Computed values

## Au3AsS3 in R3c, Zn substituting for As, 1 in 4
PBE results
remark: doubtful
net magnetic moment of the simulation cell (spin only): 0.002 Bohr magnetons
highest spin magnetic moment among all atomic sites: 0.000 Bohr magnetons

## tetragonal Sr<sub>2</sub>ZnMoO<sub>6</sub>, vanadium at the molybdenum position, 1/4 substitution
PBE results
remark: doubtful
net magnetic moment of the simulation cell (spin only): 0.241 Bohr magnetons
highest spin magnetic moment among all atomic sites: 0.046 Bohr magnetons

## Li<sub>5</sub>SbO<sub>5</sub> in C2/m, no. 12, neutral lithium monovacancy (V<sub>Li</sub>) (site 1 of 3), 44-atom supercell
r2SCANh results
remark: doubtful
net magnetic moment of the simulation cell (spin only): 0.500 Bohr magnetons
highest spin magnetic moment among all atomic sites: 0.113 Bohr magnetons

## Al<sub>4</sub>PAs<sub>2</sub>Sb in P3m1, no. 156, neutral aluminum monovacancy (V<sub>Al</sub>) (next to 4 As), 32-atom supercell
LDA results
remark: doubtful: the moment doesn't fit the electron count, so bands are partly filled on this k-mesh
net magnetic moment of the simulation cell (spin only): 0.790 Bohr magnetons
highest spin magnetic moment among all atomic sites: 0.442 Bohr magnetons

## NaLiBa<sub>2</sub>As<sub>2</sub> in P-62m, no. 189, selenium at the arsenic position (Se<sub>As</sub>) (next to 6 Ba and 3 Na), 1/12 substitution
rSCAN results
remark: doubtful: the moment doesn't fit the electron count, so bands are partly filled on this k-mesh
net magnetic moment of the simulation cell (spin only): 0.776 Bohr magnetons
highest spin magnetic moment among all atomic sites: 0.024 Bohr magnetons

## Cs<sub>2</sub>TeCl<sub>6</sub> in Fm-3m, no. 225, molybdenum at the tellurium position (Mo<sub>Te</sub>), 1/4 substitution
PBEsol results
net magnetic moment of the simulation cell (spin only): 2 Bohr magnetons
highest spin magnetic moment among all atomic sites: 1.866 Bohr magnetons

## InAl5N6 in P3m1, C substituting for N (site 4 of 6), 5.56% C
LDA results
remark: doubtful: the moment doesn't fit the electron count, so bands are partly filled on this k-mesh
net magnetic moment of the simulation cell (spin only): 0.749 Bohr magnetons
highest spin magnetic moment among all atomic sites: 0.191 Bohr magnetons

## GaAlP<sub>2</sub> in P-4m2, no. 115, neutral phosphorus monovacancy (V<sub>P</sub>) (next to 4 Al), 32-atom supercell
LDA results
net magnetic moment of the simulation cell (spin only): 0.997 Bohr magnetons
highest spin magnetic moment among all atomic sites: 0.042 Bohr magnetons

## CdCr<sub>2</sub>S<sub>4</sub> in I4<sub>1</sub>/amd, no. 141, iron at the cadmium position (Fe<sub>Cd</sub>), 1/4 substitution
LDA results
remark: doubtful: the moment doesn't fit the electron count, so bands are partly filled on this k-mesh
net magnetic moment of the simulation cell (spin only): 23.69 Bohr magnetons
highest spin magnetic moment among all atomic sites: 3.223 Bohr magnetons

## GaAl<sub>7</sub>N<sub>6</sub>P<sub>2</sub> in P1, no. 1, neutral nitrogen monovacancy (V<sub>N</sub>) (site 5 of 6), 32-atom supercell
HSEsol results
remark: doubtful
net magnetic moment of the simulation cell (spin only): 0.500 Bohr magnetons
highest spin magnetic moment among all atomic sites: 0.105 Bohr magnetons

## Li<sub>2</sub>InAlS<sub>4</sub> in I-4, no. 82, neutral lithium monovacancy (V<sub>Li</sub>) (site 2 of 2), 32-atom supercell
PBEsol results
net magnetic moment of the simulation cell (spin only): 0.998 Bohr magnetons
highest spin magnetic moment among all atomic sites: 0.122 Bohr magnetons

## CdS in R3m, no. 160, nitrogen at the sulfur position (N<sub>S</sub>) (site 3 of 7), N doping level: 4.76%
LDA results
remark: doubtful
net magnetic moment of the simulation cell (spin only): 0.287 Bohr magnetons
highest spin magnetic moment among all atomic sites: 0.100 Bohr magnetons

## NiTeSe in P3m1, no. 156, iron at the nickel position (Fe<sub>Ni</sub>), 1/9 substitution
r2SCAN+rVV10 results
remark: doubtful
net magnetic moment of the simulation cell (spin only): 2.548 Bohr magnetons

## CdMnSeTe in Cm, Sb substituting for Se, 1 in 8
PBEsol results
net magnetic moment of the simulation cell (spin only): 1 Bohr magnetons
highest spin magnetic moment among all atomic sites: 3.957 Bohr magnetons

## GaSe, neutral gallium-on-selenium antisite (Ga<sub>Se</sub>) in a sheet, 36-atom supercell
LDA results
net magnetic moment of the simulation cell (spin only): 0.996 Bohr magnetons
highest spin magnetic moment among all atomic sites: 0.263 Bohr magnetons

## GaSc<sub>5</sub>N<sub>6</sub> in P-6m2, no. 187, neutral scandium monovacancy (V<sub>Sc</sub>) (site 3 of 3), 36-atom supercell
r2SCAN results
remark: doubtful: the moment doesn't fit the electron count, so bands are partly filled on this k-mesh
net magnetic moment of the simulation cell (spin only): 2.563 Bohr magnetons
highest spin magnetic moment among all atomic sites: 0.408 Bohr magnetons

## GeSi<sub>11</sub> in Cm, no. 8, neutral silicon monovacancy (V<sub>Si</sub>) (site 9 of 11), 36-atom supercell
LAK results
remark: doubtful: the moment doesn't fit the electron count, so bands are partly filled on this k-mesh
net magnetic moment of the simulation cell (spin only): 0.500 Bohr magnetons
highest spin magnetic moment among all atomic sites: 0.183 Bohr magnetons

## trigonal Se in P3221, Br substituting for Se, 1 in 27
PBEsol results
remark: doubtful
net magnetic moment of the simulation cell (spin only): 0.077 Bohr magnetons
highest spin magnetic moment among all atomic sites: 0.008 Bohr magnetons

## CrFeO<sub>3</sub> in R-3, no. 148, cadmium at the iron position (Cd<sub>Fe</sub>), 1/8 substitution
PBE results
net magnetic moment of the simulation cell (spin only): 12 Bohr magnetons
highest spin magnetic moment among all atomic sites: 3.507 Bohr magnetons

## Sn<sub>4</sub>SSe<sub>7</sub> in P3m1, no. 156, arsenic at the selenium position (As<sub>Se</sub>) (site 5 of 7), 1/21 substitution
r2SCAN+rVV10 results
remark: doubtful
net magnetic moment of the simulation cell (spin only): 0.241 Bohr magnetons
highest spin magnetic moment among all atomic sites: 0.055 Bohr magnetons

## Sn<sub>2</sub>GeSiO<sub>8</sub> in I-4, no. 82, neutral tin monovacancy (V<sub>Sn</sub>) (8-fold site), 24-atom supercell
PBEsol results
net magnetic moment of the simulation cell (spin only): 4 Bohr magnetons
highest spin magnetic moment among all atomic sites: 0.449 Bohr magnetons

## fluorite CaF<sub>2</sub>, oxygen at the fluorine position (O<sub>F</sub>), 1/32 substitution
PBEsol results
net magnetic moment of the simulation cell (spin only): 1 Bohr magnetons
highest spin magnetic moment among all atomic sites: 0.789 Bohr magnetons

## Li<sub>3</sub>NbS<sub>4</sub> in P-43m, no. 215, arsenic at the sulfur position (As<sub>S</sub>), 1/16 substitution
PBEsol results
net magnetic moment of the simulation cell (spin only): 0.999 Bohr magnetons
highest spin magnetic moment among all atomic sites: 0.290 Bohr magnetons

## Mg<sub>3</sub>H<sub>4</sub>O<sub>5</sub> in P-3m1, no. 164, neutral hydrogen monovacancy (V<sub>H</sub>) (site 2 of 2), 48-atom supercell
rev-vdW-DF2 results
remark: doubtful: the moment doesn't fit the electron count, so bands are partly filled on this k-mesh
net magnetic moment of the simulation cell (spin only): 0.750 Bohr magnetons
highest spin magnetic moment among all atomic sites: 0.403 Bohr magnetons